Ba2GaSbO (P21/m) by r²SCAN+rVV10 -> elastic tensor component C<sub>11</sub> 61.8 GPa, elastic tensor component C<sub>12</sub> 18.1 GPa, elastic tensor component C<sub>13</sub> 22.2 GPa, elastic tensor component C<sub>22</sub> 72.9 GPa, elastic tensor component C<sub>23</sub> 35.9 GPa, elastic tensor component C<sub>33</sub> 65.3 GPa
GaN<sub>2</sub>Ti<sub>4</sub>Zn (P-6m2) by DFT (r2SCAN) -> elastic tensor component C<sub>11</sub> 320 GPa, elastic tensor component C<sub>12</sub> 74.3 GPa, elastic tensor component C<sub>13</sub> 98.5 GPa, elastic tensor component C<sub>33</sub> 280 GPa, elastic tensor component C<sub>44</sub> 114 GPa
CuO<sub>8</sub>S<sub>2</sub>Sn (P-1) by DFT (r2SCAN) -> elastic tensor component C<sub>24</sub> 4.6 GPa, elastic tensor component C<sub>25</sub> 7.1 GPa, elastic tensor component C<sub>26</sub> 4.3 GPa, elastic tensor component C<sub>34</sub> 17.7 GPa, elastic tensor component C<sub>35</sub> 12.0 GPa, elastic tensor component C<sub>36</sub> 3.3 GPa
CrNi<sub>2</sub>Si<sub>3</sub> (Pmc2<sub>1</sub>) by DFT (r2SCAN) -> elastic tensor component C<sub>44</sub> 100 GPa, elastic tensor component C<sub>55</sub> 162 GPa, elastic tensor component C<sub>66</sub> 151 GPa